Calculated properties

Task: estimate the PBEsol on HSE06 geometries result for a pair made of a Ge substitutional and the Fe interstitial in diamond cubic silicon (No. 227) (charge +1, spin 3/2, about Cs symmetry, nucleus: Si with 4 Si at 2.33 to 2.35 Å, 4.8 Å from the atom with the most spin) (remark: the isotropic part lacks core polarization).
Answer: isotropic ²⁹Si hyperfine coupling a -0.75 MHz and axial ²⁹Si hyperfine coupling b (A∥ = a + 2b) -1.48 MHz